DFT results

At the DFT (PBEsol) level, AlBP2 (#115) ((110) in-plane biaxial strain of -1.5%) shows an out-of-plane strain ε⊥ for the (110) orientation of 1.352 %.
As measured, MgTiO3 (R-3) has a band gap of 3.7 eV (geikielite). At the DFT-LDA level, ilmenite-type MgTiO3 shows a calculated VBM–CBM gap of 3.56 eV.
At the r2SCAN meta-GGA level, LuS (#225) (same cell size and shape as LaS) shows a density of states within about 0.2 eV of the Fermi energy of 0.613 states/eV per atom, a mean magnitude of the group velocity on the Fermi surface of 6.835 10⁵ m/s, an isotropic shear modulus μ (Hill approximation) of 5.66 GPa, a polycrystalline Young's modulus (Hill) of 15.33 GPa, a stiffness matrix element C11 of 33.62 GPa and a stiffness matrix element C12 of 9.68 GPa.
At the DFT (PBEsol) level, ordered Ga0.5Al0.5N (#160) shows an incompressibility of 195 GPa.